Computed values

Task: estimate the DFT-LDA result for chalcopyrite copper gallium sulfide [I-42d] (-1.2% biaxial strain in the (110) plane).
Answer: computed smallest direct gap 1.155 eV
As measured, unstrained CuGaS2 (chalcopyrite, I-42d) has a band gap of 2.4 eV (direct).